{"formula": "SrCd2N2", "sg": "P-3m1", "xc": "WC", "single-crystal elastic constant C44 [GPa]": 62.41, "Hill-averaged Poisson ratio": 0.271, "longitudinal sound velocity vl (polycrystalline) [km s⁻¹]": 5.006, "S-wave velocity of the polycrystalline material [km s⁻¹]": 2.805, "Debye temperature ΘD from the average sound velocity [K]": 367.7}
{"formula": "In6BAs7", "sg": "R3m", "xc": "PET-MAD-S 1.6 (machine-learned potential)", "single-crystal elastic constant C44 [GPa]": 24.62, "Hill-averaged Poisson ratio": 0.320, "estimated Vickers hardness (empirical correlation) [GPa]": 3.598, "longitudinal sound velocity vl (polycrystalline) [km s⁻¹]": 4.043, "S-wave velocity of the polycrystalline material [km s⁻¹]": 2.080, "Debye temperature ΘD from the average sound velocity [K]": 233.0}
{"formula": "Pd3Pt2Fe3", "sg": "R-3m", "xc": "EAM (force field)", "remark": "not the ground state", "single-crystal elastic constant C44 [GPa]": 39.68, "Hill-averaged Poisson ratio": 0.438, "longitudinal sound velocity vl (polycrystalline) [km s⁻¹]": 4.067, "S-wave velocity of the polycrystalline material [km s⁻¹]": 1.350, "Debye temperature ΘD from the average sound velocity [K]": 193.6}
{"formula": "Co3Ga2Ge2", "sg": "R-3m", "xc": "PET-OMat-S (machine-learned potential)", "single-crystal elastic constant C44 [GPa]": 67.25, "Hill-averaged Poisson ratio": 0.305, "longitudinal sound velocity vl (polycrystalline) [km s⁻¹]": 5.402, "S-wave velocity of the polycrystalline material [km s⁻¹]": 2.863, "Debye temperature ΘD from the average sound velocity [K]": 403.4}
{"formula": "CaZnCdSeO6", "sg": "R3", "xc": "MACE-MPA-0 (machine-learned potential)", "single-crystal elastic constant C44 [GPa]": 58.61, "Hill-averaged Poisson ratio": 0.300, "longitudinal sound velocity vl (polycrystalline) [km s⁻¹]": 6.057, "S-wave velocity of the polycrystalline material [km s⁻¹]": 3.236, "Debye temperature ΘD from the average sound velocity [K]": 469.6}
{"formula": "TiMoCo10", "sg": "R-3", "xc": "EAM (force field)", "single-crystal elastic constant C44 [GPa]": 43.50, "Hill-averaged Poisson ratio": 0.385, "longitudinal sound velocity vl (polycrystalline) [km s⁻¹]": 5.034, "S-wave velocity of the polycrystalline material [km s⁻¹]": 2.177, "Debye temperature ΘD from the average sound velocity [K]": 319.5}
{"formula": "ScGaB2O6", "sg": "R-3", "xc": "SevenNet-0 (machine-learned potential)", "single-crystal elastic constant C44 [GPa]": 67.83, "Hill-averaged Poisson ratio": 0.288, "longitudinal sound velocity vl (polycrystalline) [km s⁻¹]": 8.168, "S-wave velocity of the polycrystalline material [km s⁻¹]": 4.460, "Debye temperature ΘD from the average sound velocity [K]": 697.3}
{"formula": "Ta8Ru3Cd", "sg": "P4/mmm", "xc": "MACE-MPA-0 (machine-learned potential)", "single-crystal elastic constant C44 [GPa]": 80.49, "Hill-averaged Poisson ratio": 0.381}
{"formula": "Ti10Mn8FeNi", "sg": "I4/mmm", "xc": "MACE-MPA-0 (machine-learned potential)", "single-crystal elastic constant C44 [GPa]": 54.40, "Hill-averaged Poisson ratio": 0.314, "longitudinal sound velocity vl (polycrystalline) [km s⁻¹]": 6.306, "S-wave velocity of the polycrystalline material [km s⁻¹]": 3.284, "Debye temperature ΘD from the average sound velocity [K]": 463.0}
{"formula": "InMgTiCl6", "sg": "P312", "case": "on the lattice of InCdTiCl6", "xc": "DFT (PBEsol)", "single-crystal elastic constant C44 [GPa]": 7.79, "largest single-site spin moment (m_max) [Bohr magnetons]": 0.770, "Hill-averaged Poisson ratio": 0.283, "longitudinal sound velocity vl (polycrystalline) [km s⁻¹]": 3.254, "S-wave velocity of the polycrystalline material [km s⁻¹]": 1.790, "Debye temperature ΘD from the average sound velocity [K]": 197.4}
{"formula": "BaPt2P", "sg": "I4_1/amd", "xc": "PET-OMat-S (machine-learned potential)", "single-crystal elastic constant C44 [GPa]": 1.54, "Hill-averaged Poisson ratio": 0.430, "longitudinal sound velocity vl (polycrystalline) [km s⁻¹]": 3.353, "S-wave velocity of the polycrystalline material [km s⁻¹]": 1.173, "Debye temperature ΘD from the average sound velocity [K]": 132.4}
{"formula": "KSrAs", "sg": "P4/nmm", "xc": "PET-OMAD-S+D3(BJ) (machine-learned potential)", "single-crystal elastic constant C44 [GPa]": 3.65, "Hill-averaged Poisson ratio": 0.337}